First-principles data

When an In atom (bonded to 6 O; 2.60 Å from the defect) at interstitial H (charge -1; as a hydroxyl; nearest metals Zn at 2.2 Å, In at 2.4 Å, In at 2.6 Å, In at 2.7 Å and Ga at 3.0 Å) in amorphous In-Ga-Zn oxide (In:Ga:Zn = 3:1:2) is calculated with r²SCAN (remark: not checked against measurements; a learned potential made the glass; metals trap two of the electrons, and in HSE06 such forms are almost never as stable as charge +1; without the cell's charged background, about 0.2 eV higher per unit of positive charge; with the core hole its sign may differ), the initial-state contribution to the In 1s binding energy shift from the average over In atoms in the defect-free film is -0.32 eV and the change in the atom's initial-state In 1s binding energy on introducing the defect is -0.26 eV.
When an In atom (bonded to 5 O; to 6 O without the defect; 2.79 Å from the defect) at an O vacancy holding one H (charge +1; as H on metal; the missing O was bonded to 2 In, 1 Ga and 1 Zn; nearest metals In at 2.0 Å, Zn at 2.2 Å, In at 2.8 Å, Ga at 3.3 Å and Ga at 3.5 Å) in amorphous InGaZnO4 (cooled at 270 K/ps) is calculated with r²SCAN (remark: not checked against measurements; a learned potential made the glass; includes a lasting rearrangement of the glass; without the cell's charged background, about 0.2 eV higher per unit of positive charge; with the core hole its sign may differ), the initial-state contribution to the In 1s binding energy shift from the average over In atoms in the defect-free film is 0.42 eV and the change in the atom's initial-state In 1s binding energy on introducing the defect is 0.07 eV.
When an In atom (bonded to 5 O; to 6 O without the defect; 3.97 Å from the defect) (the higher in shift of 2 such) at an O vacancy (charge +2; the missing O was bonded to 2 In and 2 Ga; nearest metals Ga at 2.2 Å, In at 2.3 Å, In at 2.5 Å, Ga at 2.8 Å and Zn at 3.3 Å) in amorphous mixed oxide of indium, gallium and zinc in the atomic proportions 4:1:1 is calculated with r²SCAN (remark: not checked against measurements; a learned potential made the glass; includes a lasting rearrangement of the glass; without the cell's charged background, about 0.2 eV higher per unit of positive charge; with the core hole its sign may differ), the initial-state contribution to the In 1s binding energy shift from the average over In atoms in the defect-free film is 0.15 eV and the change in the atom's initial-state In 1s binding energy on introducing the defect is 0.23 eV.
We ran r²SCAN on an In atom (with a share of the trapped electrons; neighbours O at 2.12, 2.20, 2.21, 2.23 and 2.29 Å; nearest metal In at 2.81 Å; 2.09 Å from the defect) at an O vacancy (charge 0; the missing O was bonded to 3 In; nearest metals In at 1.5 Å, In at 2.1 Å, In at 2.5 Å, Zn at 2.8 Å and Zn at 3.3 Å) in amorphous In-Ga-Zn oxide (In:Ga:Zn = 4:2:3) (remark: not checked against measurements; a learned potential made the glass; with the core hole its sign may differ) and found that its initial-state contribution to the In 1s binding energy shift from the average over In atoms in the defect-free film is 0.01 eV and its change in the atom's initial-state In 1s binding energy on introducing the defect is 0.44 eV.
When an In atom (neighbours O at 2.02, 2.08, 2.12, 2.20 and 2.24 Å; nearest metal In at 3.22 Å; 2.21 Å from the defect) at an O vacancy (charge +2; the missing O was bonded to 3 In; nearest metals In at 2.2 Å, In at 2.4 Å, In at 2.6 Å, In at 3.2 Å and In at 3.6 Å) in non-crystalline In2O3 is calculated with r²SCAN (remark: not checked against measurements; a learned potential made the glass; without the cell's charged background, about 0.2 eV higher per unit of positive charge; with the core hole its sign may differ), the initial-state contribution to the In 1s binding energy shift from the average over In atoms in the defect-free film is 0.21 eV and the change in the atom's initial-state In 1s binding energy on introducing the defect is 0.63 eV.
When an In atom (bonded to 4 O; to 5 O without the defect; 2.54 Å from the defect) at an O vacancy (charge +2; the missing O was bonded to 4 In; nearest metals In at 2.1 Å, In at 2.4 Å, In at 2.6 Å, In at 2.6 Å and Zn at 3.4 Å) in amorphous mixed oxide of indium, gallium and zinc in the atomic proportions 10:1:1 is calculated with r²SCAN (remark: not checked against measurements; a learned potential made the glass; without the cell's charged background, about 0.2 eV higher per unit of positive charge; with the core hole its sign may differ), the initial-state contribution to the In 1s binding energy shift from the average over In atoms in the defect-free film is 0.67 eV and the change in the atom's initial-state In 1s binding energy on introducing the defect is 0.31 eV.
We ran r²SCAN on an In atom (bonded to 5 O; 2.67 Å from the defect) at an O vacancy holding one H (charge +1; as H on metal; the missing O was bonded to 3 In and 1 Ga; nearest metals Ga at 1.7 Å, In at 2.3 Å, In at 2.6 Å, In at 2.7 Å and In at 3.3 Å) in amorphous In-Ga-Zn oxide (In:Ga:Zn = 3:1:1) (remark: not checked against measurements; a learned potential made the glass; without the cell's charged background, about 0.2 eV higher per unit of positive charge; with the core hole its sign may differ) and found that its initial-state contribution to the In 1s binding energy shift from the average over In atoms in the defect-free film is 0.49 eV and its change in the atom's initial-state In 1s binding energy on introducing the defect is 0.24 eV.
When an In atom (bonded to 4 O; to 5 O without the defect; 3.42 Å from the defect) at interstitial H (charge +1; as a hydroxyl; nearest metals Ga at 2.3 Å, Ga at 2.5 Å, In at 2.7 Å, In at 3.1 Å and In at 3.3 Å) in amorphous In-Ga oxide (In:Ga = 2:1) is calculated with r²SCAN (remark: not checked against measurements; a learned potential made the glass; includes a lasting rearrangement of the glass; without the cell's charged background, about 0.2 eV higher per unit of positive charge; with the core hole its sign may differ), the initial-state contribution to the In 1s binding energy shift from the average over In atoms in the defect-free film is 0.68 eV and the change in the atom's initial-state In 1s binding energy on introducing the defect is 0.04 eV.
When an In atom (bonded to 5 O; 3.79 Å from the defect) at an O vacancy holding one H (charge -1; as H on metal; the missing O was bonded to 2 Ga and 1 Zn; nearest metals Ga at 1.8 Å, Zn at 1.9 Å, Ga at 2.7 Å, Ga at 3.1 Å and Ga at 3.4 Å) in amorphous In-Ga-Zn oxide (In:Ga:Zn = 1:1:4) is calculated with r²SCAN (remark: not checked against measurements; a learned potential made the glass; it may ionize in a larger cell; metals trap two of the electrons, and in HSE06 such forms are almost never as stable as charge +1; without the cell's charged background, about 0.2 eV higher per unit of positive charge; with the core hole its sign may differ), the initial-state contribution to the In 1s binding energy shift from the average over In atoms in the defect-free film is -0.61 eV and the change in the atom's initial-state In 1s binding energy on introducing the defect is -0.03 eV.
When an In atom (bonded to 5 O; 3.15 Å from the defect) at an O vacancy holding two H (charge 0; as two H on metals; the missing O was bonded to 2 In and 1 Ga; nearest metals Ga at 1.9 Å, In at 2.1 Å, In at 2.2 Å, Ga at 3.6 Å and In at 3.7 Å) in a-InGaO (In:Ga = 1:1) is calculated with r²SCAN (remark: not checked against measurements; a learned potential made the glass; with the core hole its sign may differ), the initial-state contribution to the In 1s binding energy shift from the average over In atoms in the defect-free film is 0.12 eV and the change in the atom's initial-state In 1s binding energy on introducing the defect is 0.03 eV.
When an In atom (neighbours O at 2.04, 2.12, 2.23 and 2.28 Å; H at 1.86 Å; nearest metal Zn at 3.09 Å; 1.86 Å from the defect) at an O vacancy holding two H (charge 0; as two H on metals; the missing O was bonded to 3 In and 1 Zn; nearest metals In at 1.9 Å, In at 2.5 Å, In at 2.5 Å, Zn at 2.6 Å and In at 3.6 Å) in amorphous mixed oxide of indium, gallium and zinc in the atomic proportions 5:1:3 is calculated with r²SCAN (remark: not checked against measurements; a learned potential made the glass; with the core hole its sign may differ), the initial-state contribution to the In 1s binding energy shift from the average over In atoms in the defect-free film is 0.50 eV and the change in the atom's initial-state In 1s binding energy on introducing the defect is 0.25 eV.
We ran r²SCAN on an In atom (bonded to 5 O; to 4 O without the defect; 2.53 Å from the defect) at interstitial H (charge -1; as a hydroxyl; nearest metals In at 2.5 Å, In at 2.7 Å, Zn at 2.7 Å, In at 2.8 Å and Ga at 3.0 Å) in amorphous mixed oxide of indium, gallium and zinc in the atomic proportions 2:1:1 (remark: not checked against measurements; a learned potential made the glass; metals trap two of the electrons, and in HSE06 such forms are almost never as stable as charge +1; includes a lasting rearrangement of the glass; without the cell's charged background, about 0.2 eV higher per unit of positive charge; with the core hole its sign may differ) and found that its initial-state contribution to the In 1s binding energy shift from the average over In atoms in the defect-free film is 0.31 eV and its change in the atom's initial-state In 1s binding energy on introducing the defect is 0.19 eV.
We ran r²SCAN on an In atom (bonded to 4 O; to 5 O without the defect; 3.95 Å from the defect) at interstitial H (charge -1; as H on metal; nearest metals Zn at 1.6 Å, In at 2.1 Å, Zn at 2.5 Å, Ga at 2.5 Å and Zn at 3.2 Å) in amorphous mixed oxide of indium, gallium and zinc in the atomic proportions 2:1:2 (remark: not checked against measurements; a learned potential made the glass; usually not the lowest form at this charge; includes a lasting rearrangement of the glass; without the cell's charged background, about 0.2 eV higher per unit of positive charge; with the core hole its sign may differ) and found that its initial-state contribution to the In 1s binding energy shift from the average over In atoms in the defect-free film is 0.53 eV and its change in the atom's initial-state In 1s binding energy on introducing the defect is 0.28 eV.
When an In atom (bonded to 5 O; 3.87 Å from the defect) at an O vacancy (charge 0; the missing O was bonded to 1 Ga and 3 Zn; nearest metals Zn at 1.5 Å, Ga at 1.5 Å, Zn at 2.0 Å, Zn at 2.3 Å and Zn at 3.4 Å) in amorphous mixed oxide of indium, gallium and zinc in the atomic proportions 1:3:6 is calculated with r²SCAN (remark: not checked against measurements; a learned potential made the glass; with the core hole its sign may differ), the initial-state contribution to the In 1s binding energy shift from the average over In atoms in the defect-free film is 0.24 eV and the change in the atom's initial-state In 1s binding energy on introducing the defect is 0.03 eV.
When an In atom (bonded to 5 O; to 6 O without the defect; 2.46 Å from the defect) at an O vacancy (charge +2; the missing O was bonded to 3 In and 1 Zn; nearest metals In at 2.4 Å, In at 2.5 Å, Zn at 2.7 Å, In at 2.9 Å and Zn at 3.1 Å) in amorphous mixed oxide of indium, gallium and zinc in the atomic proportions 5:1:6 is calculated with r²SCAN (remark: not checked against measurements; a learned potential made the glass; without the cell's charged background, about 0.2 eV higher per unit of positive charge; with the core hole its sign may differ), the initial-state contribution to the In 1s binding energy shift from the average over In atoms in the defect-free film is 0.83 eV and the change in the atom's initial-state In 1s binding energy on introducing the defect is 0.48 eV.
When an In atom (bonded to 5 O; 2.58 Å from the defect) at interstitial H (charge +1; as a hydroxyl; nearest metals Zn at 2.5 Å, In at 2.6 Å, Zn at 2.6 Å, Zn at 2.6 Å and Zn at 2.6 Å) in a-InZnO (In:Zn = 1:3) is calculated with r²SCAN (remark: not checked against measurements; a learned potential made the glass; without the cell's charged background, about 0.2 eV higher per unit of positive charge; with the core hole its sign may differ), the initial-state contribution to the In 1s binding energy shift from the average over In atoms in the defect-free film is 0.06 eV and the change in the atom's initial-state In 1s binding energy on introducing the defect is 0.09 eV.
We ran r²SCAN on an In atom (bonded to 5 O; 2.71 Å from the defect) at interstitial H (charge +1; as a hydroxyl; nearest metals In at 2.5 Å, Zn at 2.5 Å, In at 2.7 Å, In at 2.7 Å and Zn at 2.7 Å) in amorphous mixed oxide of indium, gallium and zinc in the atomic proportions 1:1:2 (remark: not checked against measurements; a learned potential made the glass; without the cell's charged background, about 0.2 eV higher per unit of positive charge; with the core hole its sign may differ) and found that its initial-state contribution to the In 1s binding energy shift from the average over In atoms in the defect-free film is 0.04 eV and its change in the atom's initial-state In 1s binding energy on introducing the defect is 0.38 eV.
When an In atom (bonded to 5 O; 3.25 Å from the defect) at interstitial H (charge -1; as a hydroxyl; nearest metals Zn at 2.4 Å, Zn at 2.6 Å, Zn at 2.7 Å, Zn at 2.7 Å and Zn at 2.9 Å) in a-InZnO (In:Zn = 1:1) is calculated with r²SCAN (remark: not checked against measurements; a learned potential made the glass; it may ionize in a larger cell; metals trap two of the electrons, and in HSE06 such forms are almost never as stable as charge +1; includes a lasting rearrangement of the glass; without the cell's charged background, about 0.2 eV higher per unit of positive charge; with the core hole its sign may differ), the initial-state contribution to the In 1s binding energy shift from the average over In atoms in the defect-free film is 0.01 eV and the change in the atom's initial-state In 1s binding energy on introducing the defect is 0.26 eV.
We ran r²SCAN on an In atom (bonded to 6 O; to 5 O without the defect; 2.79 Å from the defect) at interstitial H (charge -1; as a hydroxyl; nearest metals In at 2.5 Å, In at 2.8 Å, In at 2.8 Å, In at 3.1 Å and In at 3.4 Å) in amorphous In-Zn oxide (In:Zn = 2:1) (remark: not checked against measurements; a learned potential made the glass; metals trap two of the electrons, and in HSE06 such forms are almost never as stable as charge +1; includes a lasting rearrangement of the glass; without the cell's charged background, about 0.2 eV higher per unit of positive charge; with the core hole its sign may differ) and found that its initial-state contribution to the In 1s binding energy shift from the average over In atoms in the defect-free film is 0.02 eV and its change in the atom's initial-state In 1s binding energy on introducing the defect is -0.23 eV.
We ran r²SCAN on an In atom (with a share of the trapped electrons; neighbours O at 2.08, 2.16, 2.24 and 2.35 Å; nearest metal Ga at 2.70 Å; 2.13 Å from the defect) at an O vacancy holding one H (charge -1; as H on metal; the missing O was bonded to 3 Ga; nearest metals Ga at 1.4 Å, In at 2.1 Å, Zn at 2.4 Å, Ga at 3.3 Å and Ga at 3.4 Å) in amorphous mixed oxide of indium, gallium and zinc in the atomic proportions 1:3:2 (remark: not checked against measurements; a learned potential made the glass; metals trap two of the electrons, and in HSE06 such forms are almost never as stable as charge +1; without the cell's charged background, about 0.2 eV higher per unit of positive charge; with the core hole its sign may differ) and found that its initial-state contribution to the In 1s binding energy shift from the average over In atoms in the defect-free film is 0.20 eV and its change in the atom's initial-state In 1s binding energy on introducing the defect is 0.02 eV.